Computed values

Fe2Ga2Ge3 [C222, orthorhombic]; r2SCAN; V/N 18 Å³/atom
YSbSe4 [Pmn21, orthorhombic]; HSE06+D3; calculated smallest direct gap 1.55 eV; crystallographic density Dx 5.72 g cm⁻³
MoNi3As3 [Pmm2, orthorhombic]; PET-MAD, harmonic, on a structure that the potential relaxed and DFT didn't; lowest Γ-point optical phonon frequency from a machine-learned potential (negative if imaginary) 21 cm⁻¹; highest Γ-point phonon frequency without LO-TO splitting (machine-learning potential) 314 cm⁻¹; lowest vibrational wavenumber among modes that double the unit cell (machine-learned force field, negative when imaginary) 10 cm⁻¹; MLIP minimum phonon frequency ω_min (negative if imaginary, otherwise 0) 0 cm⁻¹; maximum phonon frequency (machine-learning potential) 326 cm⁻¹; ⟨ωph⟩ (ML potential) 182 cm⁻¹
Zr3CoZn [Pmc21]; r2SCAN; E_f -0.2 eV per atom
CaF2 [P-31m]; r2SCAN+U; crystallographic density Dx 2.81 g cm⁻³; vs observed: CaF2 (CaF2 type, Fm-3m): density = 3.18 g/cm³
WSiO4 [C2/m, monoclinic]; r2SCAN; crystallographic density Dx 8.14 g cm⁻³; formation energy with respect to competing phases 113 meV per atom; cohesive energy 6.45 eV per atom
Na2Mn2GeTe5 [Pnma, orthorhombic]; r2SCAN; net magnetic moment μ 0.0 μ_B/atom
HfNbMoAu [P4/nmm, tetragonal]; r2SCAN; E_f -0.2 eV per atom
NaCoH4 [Cmcm, orthorhombic]; r2SCAN; bulk modulus 46 GPa
hcp Ti; r2SCAN; E_f 0.0 eV per atom
Li2MnF3 [P4/mmm, tetragonal]; HSE06; V/N 12 Å³/atom
SrSi2 [P63mc]; diffusion Monte Carlo on cohesion (with LDA's fixed nodes, against r2SCAN+rVV10); ΔE_coh (DMC − DFT) -0.28 eV per atom
Pd2HfO6 [P-3m1]; r2SCAN; E_f -1.4 eV per atom
BaAu3GaS4 [P-1]; r2SCAN; crystallographic density Dx 6.57 g cm⁻³; formation energy with respect to competing phases 51 meV per atom; cohesive energy 3.83 eV per atom
Fe2Co3Sb [P-3m1, trigonal]; r2SCAN; E_f 0.0 eV per atom
AuVSe3 [C2/m]; r2SCAN+rVV10 (remark: the magnetic order is undecided); net magnetic moment μ 0.2 μ_B/atom
Ag2Fe2ZrO5 [P-1, triclinic]; r2SCAN+U; max. atomic moment 3.90 μB; Js 0.01 T; abs((N_↑ − N_↓)/(N_↑ + N_↓)) at EF 9 %; energy by which FM order is favored over the best competing order -185 meV per magnetic atom
NiFe2O4 [Imma, orthorhombic], (001) slab; r2SCAN (remark: may be polar); surface energy per unit area 1.3 J m-2
pilsenite (Bi4Te3) [R-3m, rhombohedral]; the RPA on formation and cohesion (on r2SCAN's orbitals); RPA formation energy -0.17 eV per atom; cohesive energy E_coh from ACFDT-RPA 2.56 eV per atom
Li3HTeO5 [P-1, triclinic], (100) slab; r2SCAN; ionization energy 6.9 eV
Nb2Mn4Al3C3 [Cmcm]; r2SCAN; modulus of elasticity in shear 123 GPa; elastic modulus 287 GPa
Cr2VTe3 [P63/mcm, hexagonal], (11-22) slab; r2SCAN+rVV10; surface energy per unit area 0.7 J m-2
PrH3 [C2/m, monoclinic], (11-1) slab; PBEsol (remark: perhaps lowered by a distortion); surface energy per unit area 0.7 J m-2
NiO [P63/mmc, hexagonal]; HSE06; average altermagnetic splitting ⟨ΔE⟩ from HSE06 0.019 eV
TiMn3RuP4 [Pnma, orthorhombic]; r2SCAN+rVV10; crystallographic density Dx 5.65 g cm⁻³; cohesive energy 4.73 eV per atom; density of states at the Fermi energy 0.372 per eV per atom
Y4C7 [P21/c, monoclinic]; the learned potential PET-MAD, at its own relaxed structure and not DFT's; mean atomic volume of the MLFF-optimized structure 14.46 Å³/atom; E_f (MLIP energies, MLIP-relaxed geometries) -0.451 eV per atom; formation energy with respect to competing phases, with relaxations and energies from the same ML interatomic potential -34 meV per atom
Zn3SnSe5 [P3m1, trigonal]; r2SCAN+rVV10; V/N 24 Å³/atom
HfInPo [P21/m]; r2SCAN+rVV10; V/N 27 Å³/atom
PbTiO2 [Pca21]; r2SCAN+U+rVV10; net magnetic moment μ 0.0 μ_B/atom
Ti2Fe4GeSb [P4/mmm]; r2SCAN; crystallographic density Dx 8.09 g cm⁻³; formation energy with respect to competing phases 147 meV per atom; cohesive energy 4.49 eV per atom; density of states at the Fermi energy 0.48 per eV per atom
MnGe2 [I4/mcm]; r2SCAN; bulk modulus 88 GPa
SrSc3As3 [C2/m, monoclinic]; r2SCAN; crystallographic density Dx 4.47 g cm⁻³; formation energy with respect to competing phases 32 meV per atom; cohesive energy 4.60 eV per atom; density of states at the Fermi energy 0.51 per eV per atom